Crystal; Symmetry; System; Functional; Mean outward shift of the defect site's first shell of neighbours [Å]; Largest shift of a host atom [Å]
Ag5Cu3; Cm; neutral Ag vacancy (site 2 of 4), 32-atom cell; r²SCAN; -0.096; 0.214
TaCu4Zn5; P4/mmm; neutral Cu-on-Ta antisite defect, 40-atom supercell; r²SCAN; -0.080; 0.159
InAl2Sb3; Pm; neutral In vacancy (site 2 of 2), 24-atom cell; r²SCAN; -0.194; 0.354
Mg4Ag3; R-3; neutral Mg-on-Ag antisite defect, 28-atom supercell; r²SCAN; 0.027; 0.140
FeCo3; R-3m; neutral vacancy on the Co sublattice (next to 9 Co and 3 Fe), 36-atom supercell; GGA-PBEsol; -0.019; 0.056
Co2Al5; P63/mmc; neutral Al-on-Co antisite defect (6-fold site), 28-atom supercell; r²SCAN; 0.111; 0.116
SnGe7Se7Te; Pm; neutral Ge-on-Se antisite defect (site 2 of 7), 32-atom supercell; rVV10; 0.048; 0.233
Mg2Sc2Au2AgZn; P-4m2; neutral Sc-on-Ag antisite, 32-atom cell; r²SCAN; 0.106; 0.142
Ti6CoS2; P31m; neutral Co-on-Ti antisite defect (11-fold site), 27-atom supercell; r²SCAN; -0.028; 0.198
HfNbRh6; P4/mmm; neutral Nb-on-Rh antisite defect (site 2 of 2), 32-atom supercell; r²SCAN; 0.028; 0.176
LiSr2Fe2N3; C2/c; neutral Fe-on-Sr antisite defect, 32-atom supercell; GGA-PBEsol; -0.105; 1.457
ScIn2AlN4; P2/m; neutral In vacancy (site 1 of 2), 32-atom cell; r²SCAN; 0.162; 0.180